hexagonal HfNiGa (space group P-62m); PET-MAD-S 1.6 (machine-learned potential); volume 15.2 Å³ per atom
tetragonal Cu4S (space group P-42_1c); HSE; calculated band gap 0.00 eV